Simulation summary

DFT (r2SCAN) gives one impact of a neutral 25 eV Ar atom on bare non-crystalline Al2O3 (incident along the normal, aimed at a point 0.1 Å from the highest Al atom, on a line that passes 0.10 Å from Al 0.5 Å below the top and 1.69 Å from O at the top, slab at 0 K, at the moment of the greatest force on the projectile) (remark: not checked against measurements; one trajectory, not a mean; a learned potential made the glass) a potential energy U, with U = 0 for the slab at rest and the projectile infinitely far away of 13.21 eV.
PBEsol on r²SCAN geometries gives one impact of a neutral 25 eV Ar atom on amorphous SiO2 with 4.1 Si-CH3 per nm² (incident along the normal, on a line that passes 1.54 Å from O 3.2 Å below the top and 1.40 Å from O 5.8 Å below the top, slab at 0 K, at the moment of the greatest force on the projectile) (remark: not checked against measurements; one trajectory, not a mean; a learned potential made the glass) a potential energy U, with U = 0 for the slab at rest and the projectile infinitely far away of 13.79 eV.
HSE06 on r²SCAN geometries predicts that one impact of a neutral 25 eV Ne atom on rearranged a-Si3N4 slab with NH2 and NH species (normal incidence, impact line 1.12 Å from a N atom 4.2 Å below the top and 0.41 Å from a Si atom 5.2 Å below the top, slab at 0 K, at peak force on the projectile) (remark: not checked against measurements; one trajectory, not a mean; a learned potential made the glass) has a potential energy U, with U = 0 for the slab at rest and the projectile infinitely far away of 10.10 eV.
RPBE on r²SCAN geometries gives one impact of a neutral 25 eV H atom on Cl-terminated Si(100)-(2×1) (one Cl per dimer atom) (perpendicular incidence, target point 0.1 Å from the highest Si, line 0.75 Å from Cl lying 1.9 Å above the top and 0.10 Å from Si lying at the top, substrate at 0 K, snapshot at the projectile's force maximum) (remark: not checked against measurements; one trajectory, not a mean) a potential energy U, with U = 0 for the slab at rest and the projectile infinitely far away of 14.63 eV.